Crystal, Symmetry, System, Method, Remark, Result
a-In-Ga-O (cation ratio In:Ga = 2:1), -, "O atom (bonded to 3 In and 1 Ga; 3.64 Å from the defect) at interstitial H (charge -1; as a hydroxyl; nearest metals In at 2.5 Å, In at 2.7 Å, In at 2.7 Å, In at 2.7 Å and In at 2.8 Å)", r2SCAN, "not checked against measurements; a learned potential made the glass; metals trap two of the electrons, and in HSE06 such forms are almost never as stable as charge +1; includes a lasting rearrangement of the glass; without the cell's charged background, about 0.2 eV higher per unit of positive charge; with the core hole its sign may differ", O 1s XPS binding energy shift (initial-state approximation) referenced to the mean of all O sites in the defect-free film 0.50 eV; initial-state O 1s core-level binding energy shift relative to the same atom in the defect-free structure -0.25 eV
TaN, P-62m, "Ru migration by the vacancy mechanism, on Ta's site, paired with a vacancy of Ta, rich limits set by the pure elements or spontaneous vacancies, ignoring other compounds", optB86b-vdW on r²SCAN geometries, the same calculation in r2SCAN missed its lab check; may not be converged with the cell's size; diffusion in real samples may be far faster, activation energy for diffusion including vacancy formation in the tantalum-rich limit 6.35 eV; activation energy for diffusion including vacancy formation in the nitrogen-rich limit 3.67 eV
TaSi2, P6222, "Pd migration by the vacancy mechanism, on Si's site, paired with a vacancy of Si, rich limits set by the pure elements or spontaneous vacancies, ignoring other compounds", r2SCAN, this method missed its lab check; diffusion in real samples may be far faster, activation energy for diffusion including vacancy formation in the tantalum-rich limit 2.11 eV; activation energy for diffusion including vacancy formation in the silicon-rich limit 2.80 eV
zinc-blende ZnS, -, "vanadium-for-Zn substitution, total magnetic moment 2 μB for q = +1 and 3 μB for q = 0", HSE06, -, generalised configuration coordinate offset ΔQ between the +1 and 0 charge states 2.45 amu^½ Å; largest atomic displacement between the +1 and 0 charge states 0.23 angstrom
FE Hf₀.₅Zr₀.₅O₂(001) (Pca2_1) between Si-terminated CoSi₂(001) plates with no voltage across them, -, "8 cation planes thick, ordered alloy, fluorite-type CoSi2 strained to fit the film, abrupt single-domain model, polarization counted from cubic fluorite, with 1/2 O removed for each outermost cation at its top interface, at the bottom electrode", PBEsol with a finer k-mesh on r²SCAN+rVV10 geometries, the same calculation in r2SCAN+rVV10 missed its lab check; the electrode is strained by up to 5.1%; includes any change in the interface's bonding, change in the interfacial barrier E_C − E_F on ferroelectric switching (P away from minus toward the electrode) -0.13 eV
clean (100) facet of MgO, -, "etch step NF3(g) → F (on 1 Mg) + NF2 (on 3 Mg and 1 O), with the surface's O-Mg and Mg-O parted (NF3 breaking its N-F bond), simulation box with 1.41 nm² in-plane area", transition-state theory on HSE06-D3(BJ)//r²SCAN+rVV10, not checked against measurements, log10(r/s⁻¹) for barrier crossing per vacant site from the gas at 1 Torr and 25 °C -19.3; log10(r/s⁻¹) for barrier crossing per vacant site from the gas at 1 Torr and 250 °C -10.0; log10(r/s⁻¹) for barrier crossing per vacant site from the gas at 1 Torr and 600 °C -4.9; log₁₀ of the surface reaction rate constant k (s⁻¹) from the adsorbed state at 25 °C -12.4; log₁₀ of the surface reaction rate constant k (s⁻¹) from the adsorbed state at 250 °C -1.5; log₁₀ of the surface reaction rate constant k (s⁻¹) from the adsorbed state at 600 °C 4.3
"In-Ga-Zn oxide (amorphous, 3:1:2 metal atomic ratio)", -, "In atom (with a share of the trapped electrons; neighbours O at 2.03, 2.13, 2.13, 2.30 and 2.40 Å; nearest metal In at 2.90 Å; 2.17 Å from the defect) at an O vacancy (charge 0; the missing O was bonded to 4 In; nearest metals In at 2.0 Å, In at 2.1 Å, In at 2.2 Å, In at 2.6 Å and Ga at 3.5 Å)", r2SCAN, not checked against measurements; a learned potential made the glass; includes a lasting rearrangement of the glass; with the core hole its sign may differ, In 1s XPS binding energy shift (initial-state approximation) referenced to the mean of all In sites in the defect-free film 0.07 eV; initial-state In 1s core-level binding energy shift relative to the same atom in the defect-free structure 0.09 eV
tetragonal STO, I4/mcm, "Pd_Ti defect, charge -1, spin 1/2, about C1 symmetry, nucleus: O with 1 Ti at 1.93 Å, 1 Pd at 2.00 Å and 4 Sr at 2.65 to 2.83 Å, 2.0 Å from the atom with the most spin", r²SCAN on HSE06 geometries, some of the distortion may be the host's own; in a test radical the isotropic part was over 25% off the all-electron value, ¹⁷O A_iso -20.7 MHz; A_dip(¹⁷O) (A∥ = A_iso + 2A_dip) -3.52 MHz